DFT results

Calculations on C6H12N6O10Zn (P-1) with r2SCAN+rVV10 (remark: without LO-TO splitting) yield a maximum zone-center phonon frequency (no LO-TO splitting) of 3641 cm⁻¹.